Computed values

Task: estimate the PET-MAD-S 1.6 (machine-learned potential) result for ordered Ba0.5Sr0.5CuGe2 (C2/m, #12) (2/2 superlattice).
Answer: ΔEf -0.5 eV atom⁻¹

Task: estimate the r²SCAN result for Mo2 Nb3 Ta2 (R-3m, #166).
Answer: cell length a 4.607 Å, cell parameter along the c axis 19.68 Å, volumetric mass density 11.47 g/cm³, mean nearest-neighbour (NN) spacing 2.743 Å and Ta–neighbour distance averaged over the 14 closest atoms 3.007 Å

Q: What does HSE06 give for Al1 In1 Pt1 (P4/mmm, #123) (2/2 superlattice)?
A: The cell volume per atom is 19 Å³/atom.

Q: What does optPBE-vdW give for Ir3 Nb1 (Pm-3m, #221)?
A: The ΔEf is -0.6 eV atom⁻¹.

Task: estimate the PBEsol+DMFT result for Ni1 Pt4 Ru1 (Amm2, #38).
Answer: largest persistent d-electron local moment in the paramagnet 0.419 μB, largest instantaneous d-shell magnetic moment 1.643 μB and quasi-particle mass in units of the bare band mass 1.387

Q: What does PBEsol give for As2 La1 Te2 Y1 (Pmc21, #26) (1/1 superlattice)?
A: The cell volume per atom is 26 Å³/atom.

Task: estimate the HSE06 result for As1 Bi1 Fe2 N1 Sr2 (Cm, #8) (1/1 superlattice) (remark: not the ground state; doubtful: it includes the strain energy of another functional's geometry).
Answer: ΔEf 0.0 eV atom⁻¹

Q: What does PBEsol give for ordered Zr0.5Hf0.25Ti0.25Si (P21, #4) (2/2 superlattice)?
A: The DOS within ~0.4 eV of EF is 0.335 states/eV per atom.

Task: estimate the SCAN result for Rh1 Sn2 (Cmce, #64) (remark: doubtful: it includes the strain energy of another functional's geometry).
Answer: ΔEf -0.4 eV atom⁻¹

Q: What does TASK give for B4 V1 W1 (Pmma, #51) (2/2 superlattice)?
A: The DOS within ~0.4 eV of EF is 0.386 states/eV per atom.

Q: What does HSE06 give for Ag1 In4 Li1 Sn2 Sr2 (Aem2, #39) (2/2 superlattice)?
A: The theoretical Eg is 0.0 eV.

Q: What does PBEsol give for Pd2Pt2NiCu3 (P4mm) (1 + 1 superlattice)?
A: The volumetric mass density is 13.56 g/cm³, the mean nearest-neighbour (NN) spacing is 2.596 Å, the cell length a is 3.852 Å, the cell parameter along the c axis is 7.035 Å, the Pd–neighbour distance averaged over the 8 closest atoms is 2.605 Å and the Pt–neighbour distance averaged over the 8 closest atoms is 2.612 Å.

Task: estimate the r²SCAN result for Co1 Hf1 Ni1 Zr1 (Amm2, #38).
Answer: DOS within ~0.4 eV of EF 0.749 states/eV per atom

Task: estimate the PET-OMat-S (machine-learned potential) result for CoIrNiPtCu6 (P1) (2 + 2 superlattice).
Answer: bulk modulus B 173 GPa

Task: estimate the PET-OMat-S (machine-learned potential) result for Zr3AlB (Pm-3m).
Answer: cell volume per atom 20 Å³/atom

Q: What does PET-OMat-S (machine-learned potential) give for Ca2 Cu2 La1 Sc1 Se6 (Pm, #6) (1/1 superlattice)?
A: The Debye temperature from elastic constants is 236.7 K.